First-principles data

wurtz-stannite Cu2HgSiS4, Mn dopant on a Si site, 1 in 4
functional: r2SCAN+rVV10
net spin magnetisation per cell: 3 μB
highest spin magnetic moment among all atomic sites: 3.654 μB

tetragonal NaBTiO4 (I-4), Cd dopant on a Na site, 1 in 5
functional: r2SCAN+rVV10
net spin magnetisation per cell: 1 μB
highest spin magnetic moment among all atomic sites: 0.324 μB